1. fluorinated monoclinic HfO₂(1̄11) with 18.3 × 10¹⁴ F atoms/cm², one impact of a neutral 5 eV F atom, target at 0 K, bombarded at normal incidence, line of incidence 1.14 Å from F (1.0 Å above the surface) and 1.30 Å from Hf (0.5 Å deep), depth zero at the highest host atom, negative on the vacuum side: r²SCAN molecular dynamics (remark: the total energy wasn't well conserved; one trajectory, not a mean) kinetic energy of the projectile (at 1.3 fs) 5.03 eV, kinetic energy of the projectile (at 10.1 fs) 5.06 eV, kinetic energy of the projectile (at 18.9 fs) 4.62 eV, kinetic energy of the projectile (at 25.9 fs) 3.28 eV, kinetic energy of the projectile (at 29.1 fs) 3.01 eV, kinetic energy of the projectile (at 40.8 fs) 2.49 eV
2. gas-phase reaction e + MoOCl₄ → MoOCl₃ + Cl⁺ + 2e: CCSD(T)//ωB97X-D3(BJ) (remark: not checked against measurements; some of this molecule's thresholds have a large triples correction) thermochemical threshold energy at 0 K 14.93 eV
3. w-AlN:B with B at 16.7% of cation sites, located in every other (0001) cation plane, no external stress, supercell composition Al₄₀B₈N₄₈: r²SCAN+rVV10 density 3.286 g/cm³, effective polar phonon frequency (perpendicular to c) 639 cm-1, effective polar phonon frequency (along c) 647 cm-1
4. amorphous oxide with a metal composition of In:Ga:Zn = 2:1:1, O atom (neighbours Ga at 1.84 Å (which has 4 O), In at 2.10 Å (4 O), In at 2.20 Å (5 O); 2.59 Å from the defect) at an O vacancy holding one H (charge -1; as H on metal; the missing O was bonded to 2 In and 2 Zn; nearest metals Zn at 1.5 Å, Zn at 2.1 Å, In at 2.5 Å, In at 2.5 Å and In at 2.9 Å): LAK ΔSCF on r²SCAN geometries (remark: not checked against measurements; a learned potential made the glass; it may ionize in a larger cell; metals trap two of the electrons, and in HSE06 such forms are almost never as stable as charge +1; includes a lasting rearrangement of the glass; without the cell's charged background, about 0.2 eV higher per unit of positive charge) core-level O 1s binding-energy shift (relative to its element's mean in the defect-free film) 0.55 eV
5. interstitial O near the a-Al₂O₃/a-InGaZn₄O₇ interface, 1.4 Å from interface 2 in the amorphous Al₂O₃ layer, with 2 Al and 1 In nearest neighbors at charge +1 versus 2 Al and 1 In at charge -2: DFT-HSE06 (remark: one site in one model; the defect moves or rebonds away from this site) net spin moment (charge state +1) 1 μB, length of the O atom's shortest bond, to Al (charge state +1) 1.76 Å, intrinsic atomic orbital (IAO) charge of the O atom (charge state +1) -0.89 e, largest Hirshfeld spin of one atom, on O (charge state +1) 0.60 μB
6. a-In-Ga-Zn-O (In:Ga:Zn = 4:1:1) containing an H_i defect, 3-site average, 2 In and 1 Ga neighboring the hydroxyl O, EF = EC, ½H₂ reference: DFT-HSE06 (remark: a learned potential made the glass; not checked against measurements) formation energy (charge +1) -0.92 eV
7. clean W(110) vs. SiOCH modelled as methylated a-SiO₂ with 2.8 Si-CH₃/nm² and 1.4 OH/nm², initial uptake of pentakis(dimethylamido)tantalum after the inhibitor acetylacetone (enol) (100 Pa; a full layer wherever it stays), gas-phase precursor at a pressure of 10 Pa: transition-state theory on optB88-vdW//r²SCAN+rVV10 (no better than guessing on published processes) (remark: r2SCAN+rVV10 missed its lab check on sticking probabilities; first steps on ideal surfaces, not a film's selectivity; one patch of a glass that a learned potential made; the slab may have a lower form; this approach missed its lab check on selectivity; uptake on W(110) may be too low) log10 of the uptake rate on W(110) over that on SiOCH (150 °C) -60.2, log10 of the uptake rate on W(110) over that on SiOCH (250 °C) -50.6, log10 of the uptake rate on W(110) over that on SiOCH (350 °C) -44.1
8. dissociative electron attachment to gas-phase CF₃CH₂ yielding H⁻ and CF₃CH, parent molecule: 2,2,2-trifluoroethyl radical: B2GP-PLYP-D3(BJ)//ωB97X-D3(BJ) (remark: not checked against measurements) thermochemical threshold energy at 0 K 4.24 eV
9. α-quartz O₂Si, germanium substitutional on silicon complexed with interstitial oxygen, charge +2, C1 symmetry, local vibrational mode: the only one, mainly a stretch of O-O: DFT-r2SCAN (remark: its lab check passed, but had no case like this) harmonic wavenumber 1478 cm-1, harmonic wavenumber (¹⁸O in place of ¹⁶O at the defect's O) 1436 cm-1, harmonic wavenumber (¹⁸O in place of ¹⁶O at an O 1.22 Å from the defect's O) 1438 cm-1
10. clean Ge(111)-(2×2) adatom reconstruction, reaction SiH3CH3(g) → SiH2CH3* + H* (dissociative adsorption; SiH2CH3 goes to the Ge rest atom and H to the Ge adatom) at an adatom and the nearest rest atom (bare Ge and bare Ge), cell cross-section 1.66 nm² parallel to the surface: transition-state theory on HSE06-D3(BJ)//r²SCAN+rVV10 (remark: r2SCAN+rVV10 missed its lab check on barriers; a lower path may exist) log10 of the rate of crossing the barrier in s⁻¹ (from the gas at 1 Torr, per free site, 300 °C) -2.0, log10 of the rate of crossing the barrier in s⁻¹ (from the gas at 1 Torr, per free site, 400 °C) -1.5, log10 of the rate of crossing the barrier in s⁻¹ (from the gas at 1 Torr, per free site, 500 °C) -1.1, log10 of the rate constant of crossing the barrier in s⁻¹ (from the adsorbed state, 300 °C) 4.7, log10 of the rate constant of crossing the barrier in s⁻¹ (from the adsorbed state, 400 °C) 5.6, log10 of the rate constant of crossing the barrier in s⁻¹ (from the adsorbed state, 500 °C) 6.3
11. 4-atom platinum cluster on the bare (0001) face of β-Si₃N₄, lowest-lying isomer found, unreacted with the support: DFT-PBEsol (remark: the same calculation in r2SCAN+rVV10 missed its lab check; the program warned about an electronic state; the surface is metastable, as it has a lower form) binding energy per atom against free atoms (positive if bound) 6.01 eV
12. the gas-phase dissociative electron attachment e⁻ + Hf(SiMe3)(OMe)3 → Hf(OMe)3 + SiMe3⁻: r²SCAN-D4//ωB97X-D3(BJ) (remark: not checked against measurements) thermochemical threshold energy at 0 K 1.89 eV
13. a 2-atom Ti cluster on bare α-Al2O3(0001), unreacted with the surface: r²SCAN+rVV10 (remark: this method missed its lab check) energy of the heaped or upright form less the flat-lying form 2.06 eV
14. N₂H₄* + Cl* -> NH₂NH* + HCl* on N/Ti-terminated TiN (100): harmonic transition-state theory on optB88-vdW//rev-vdW-DF2 (remark: the same calculation in rev-vdW-DF2 missed its lab check on barriers; freeing the products takes more than this barrier; only an estimate, as no saddle converged; a reactant or product has no intact minimum) log10 of the forward rate constant in s⁻¹ (200 °C, per site at unit coverages) -0.8, log10 of the forward rate constant in s⁻¹ (300 °C, per site at unit coverages) 1.9, log10 of the forward rate constant in s⁻¹ (400 °C, per site at unit coverages) 3.8
15. an adlayer of CO on Si/Ti-terminated C54-TiSi2(131) (axes a < b < c), 1.11 nm² cell: harmonic free energies on r²SCAN+rVV10//rev-vdW-DF2 (remark: not checked against measurements; rough, and ignores reactions) equilibrium coverage (200 °C, under 10 Pa of CO) 7.2 per nm², equilibrium coverage (300 °C, under 10 Pa of CO) 3.6 per nm², equilibrium coverage (400 °C, under 10 Pa of CO) 0.9 per nm²
16. H atom transfer from adsorbed AlH(CH₃)₂ to the Al-terminated Al₃Ta(110) surface, leaving Al(CH₃)₂*: rev-vdW-DF2 (remark: this method missed its lab check; the top lies below the separated reactants or products) activation barrier from the adsorbed reactant 0.45 eV, energy of the transition state relative to the gas-phase reactant -1.25 eV
17. gaseous Mg(OAc), name: (acetato)magnesium: ωB97M-V//ωB97X-D3(BJ) (remark: not checked against measurements) vertical ionization energy 6.77 eV, adiabatic ionization energy 6.62 eV, vertical electron affinity 0.83 eV, adiabatic electron affinity 1.00 eV, anion vertical detachment energy 1.15 eV
18. monoclinic As₂Se₃ (P2₁/c, No. 14), ruthenium interstitial: DFT-HSE06 (remark: a lower state may be missing; less sure for a partly filled d or f shell; a charge may not be stable; this method missed its lab check) transition level above valence band (+2/+1) 0.95 eV, transition level below conduction band (+2/+1) 1.10 eV, transition level above valence band (+1/0) 1.06 eV, transition level below conduction band (+1/0) 1.00 eV
19. the gas-phase reaction [GaF]2 → 2 GaF: a collision-limit estimate on PBE0-D3(BJ) (remark: not checked against measurements) log10 of an upper bound on the high-pressure rate constant in s⁻¹ (200 °C) 6.9, log10 of an upper bound on the high-pressure rate constant in s⁻¹ (300 °C) 8.5, log10 of an upper bound on the high-pressure rate constant in s⁻¹ (400 °C) 9.7
20. (0001) surface of ruthenium with every fcc hollow occupied by one hydrogen atom, C atom (in C9H24NO3Si, which has no bond to the surface; bonded to 2 H, N and C) of reacted (3-aminopropyl)triethoxysilane (turned into C9H24NO3Si (with H from the slab, with no bond to the surface)), adsorbed at an areal density of 0.63/nm²: r²SCAN ΔSCF on r²SCAN+rVV10 geometries (remark: its lab check passed, but had no case like this; other products may be lower; the hole is probably overscreened in this small cell) core-level C 1s binding energy (from the Fermi level, calibrated to one measured line) 287.38 eV
21. isolated system of one neutral neon atom and one neutral osmium atom, ΔE = E_pair − ΣE_atom, lowest electronic state identified: scalar-relativistic LDA (remark: not checked against measurements; lacks spin-orbit coupling, which matters here) interaction energy (1.5 Å apart) 7.719 eV, interaction energy (1.6 Å apart) 4.947 eV, interaction energy (1.8 Å apart) 2.197 eV, interaction energy (2 Å apart) 1.023 eV, interaction energy (2.2 Å apart) 0.446 eV, interaction energy (2.4 Å apart) 0.179 eV
22. clean NiAl(110), surface Al atom (bonded to 6 Ni and 2 Al, and to F of the adsorbate; 0.2 Å above the adsorbate-free surface's top heavy atom; one of 2 alike) beside intact adsorbed TaF5, adsorbed at an areal density of 1.08/nm²: RPBE ΔSCF on r²SCAN+rVV10 geometries (remark: its lab check passed, but had no case like this) core-level Al 2p3/2 binding-energy shift (relative to the substrate's own line) 0.51 eV
23. C₂H₄ adsorbed on the Rh(111) surface precovered with 4.0 × 10^14 C atoms/cm², 1.01 nm² of surface per periodic cell: rev-vdW-DF2 shortest bond from adsorbate C to surface Rh 2.18 Å, C-H bond length within the adsorbate 1.09 Å, C-C bond length within the adsorbate 1.41 Å
24. a-InGaZnO₄ (low density, 4.75 g/cc), O atom (neighbours Ga at 1.83 Å (which has 4 O), Ga at 1.84 Å (4 O), Zn at 1.99 Å (4 O)), defect-free, melt-quenched sample 1, broadened by 1 eV, energy scale aligned to the experimental peak of ZnO: r²SCAN with half a core hole (remark: such values missed their lab check; a learned potential made the glass) onset of the O K-edge absorption (where the cross-section reaches 0.25 Mb) 532.68 eV, centroid of the O K-edge absorption (over 528 to 548 eV) 539.18 eV, peak energy of the O K-edge absorption (the only peak) 536.7 eV
25. 5-layer stack of MoS2 in AbA BaB CbC BcB CbC stacking, stacking listed bottom to top, anions in uppercase: DFT (LDA) (remark: not checked against measurements; the LDA lacks long-range dispersion) interlayer binding energy (per interface) 12.80 meV/Å²
26. isolated system of one neutral sodium atom and one neutral lanthanum atom, head-on approach along the lowest potential curve found, at the stated c.m. energy: scalar-relativistic LDA (remark: not checked against measurements) distance of closest approach (at 1 eV) 2.226 Å, distance of closest approach (at 3 eV) 1.981 Å, distance of closest approach (at 10 eV) 1.671 Å, distance of closest approach (at 30 eV) 1.350 Å, distance of closest approach (at 100 eV) 1.002 Å, distance of closest approach (at 300 eV) 0.758 Å
27. interstitial H near the interface of Si3N4 on Si(001), 1.3 Å into the amorphous Si3N4 from interface 2, bonded to 1 N at charge +1, bonded to 1 Si at charge -1: DFT-HSE06 (remark: one site in one model; one charge is only metastable; a lower state of another sort isn't counted; the defect moves or rebonds away from this site; this method missed its lab check) transition level above valence band of Si (+1/0) 2.78 eV, transition level below conduction band of Si (+1/0) -1.65 eV, transition level above valence band of amorphous Si3N4 (+1/0) 4.24 eV, transition level below conduction band of amorphous Si3N4 (+1/0) 0.20 eV
28. dissociative ionization of gaseous GeH₂(OH) by electron impact to give GeH₂ + OH⁺ + 2 e⁻: r²SCAN-D4//ωB97X-D3(BJ) (remark: not checked against measurements) thermochemical threshold energy at 0 K 16.29 eV
29. O vacancy in amorphous In–Ga–O with a cation ratio In:Ga of 1:2, averaged over sites: HISS (remark: a learned potential made the glass; leaves out levels buried in the valence band, so may be too shallow; some of its traps are shallow in r2SCAN, and may ionise in a larger cell) filled Kohn-Sham defect level relative to the conduction band minimum (charge 0) -2.34 eV
30. bare Mo(110) surface, ordered monolayer of the phosphonic acid C10H6F17O3P (R-PO(OH)2 → RPO3H* + ½ H2, R = 1H,1H,2H,2H-perfluorodecyl), 2.86 molecules/nm², 1 per cell: r²SCAN+rVV10 on rev-vdW-DF2 geometries (remark: not checked against measurements) reaction energy per molecule (from the uncoated surface and the gas, negative if favourable) -3.71 eV, work function of the uncoated surface 4.76 eV
31. one Fe adatom on free-standing 1L 1H-MoS₂ with one substitutional Re (Re_Mo), adsorbed state, 81-atom supercell of the sheet: r²SCAN+rVV10 highest filled level relative to the vacuum (on the atom's side) -4.84 eV, lowest empty level relative to the vacuum (on the atom's side) -4.22 eV
32. fluorinated β-Ga2O3(010), with 11.6 F per nm², ligand transfer F* + SnCl4 → Cl* + SnFCl3, which hands Cl to a top Ga atom (originally bonded to 3 F and 2 O), 1.37 nm² cell: transition-state theory on RPBE//r²SCAN+rVV10 (remark: r2SCAN+rVV10 missed its lab check on barriers; a higher saddle may lie on the way; a lower path may exist; the barrier may be largely the molecule's release from another site; the products lie above the transition state; the surface is metastable, as it has a lower form) log10 of the rate of crossing the barrier in s⁻¹ (from the gas at 1 Torr, per free site, 150 °C) -11.7, log10 of the rate of crossing the barrier in s⁻¹ (from the gas at 1 Torr, per free site, 250 °C) -9.4, log10 of the rate of crossing the barrier in s⁻¹ (from the gas at 1 Torr, per free site, 350 °C) -7.9